First-principles data

Within DFT-r2SCAN, Mo2AlSi3 (molybdenum aluminum silicide) (P4mm, #99) is found to have a calculated density of 6.09 g/cm³, an energy relative to the most stable decomposition products of 39 meV atom⁻¹, a cohesive energy (E_coh) of 5.21 eV per atom and a N(EF) of 0.43 per eV per atom.
Within r2SCAN+U, CaV3O8 (calcium vanadium oxide) (P2_1/m, #11) (remark: the magnetic order is undecided) is found to have a highest magnetic moment on any atom of 0.42 μB, a Js of 0.08 T and an energy by which FM order is favored over the best competing order of 0.0 meV per magnetic atom.
LiPuBi intermetallic (Pnma, #62) was studied in DFT-r2SCAN, where its highest magnetic moment on any atom equals 5.51 μB, its Js equals 0.92 T, its absolute DOS spin polarization at EF equals 99 % and its energy by which FM order is favored over the best competing order equals 104 meV per magnetic atom.
Within r2SCAN+rVV10, In7NbSe20 (indium niobium selenide) (P1, #1) is found to have a formation enthalpy of -0.42 eV per atom.
The (10-10) facet of hexagonal Laves phase TaV2 (slab: large) was studied in BEEF-vdW, on RPBE's structures, where its BEEF-vdW-computed energy of adsorption for CO equals -2.78 eV.
LaMg4Ir intermetallic (P-62m, #189) was studied in DFT-r2SCAN, where its elastic shear modulus equals 25 GPa and its elastic modulus equals 64 GPa.
Si_i in ordered Ge0.25Si0.75 (P-4m2, #115) was studied in the study of a defect in DD-RSH-CAM (with r2SCAN's lattice and size correction), where its depth of the defect donor level below the conduction band edge (DD-RSH-CAM functional) equals 0.28 eV and its DD-RSH-CAM energy separation between the deepest defect level and the nearer of the VBM and CBM equals 0.28 eV.
Within r2SCAN+rVV10, Sc5SbTe4 (R-3m) is found to have a calculated density of 5.61 g/cm³, an energy relative to the most stable decomposition products of -1 meV atom⁻¹, a cohesive energy (E_coh) of 4.70 eV per atom and a N(EF) of 0.60 per eV per atom.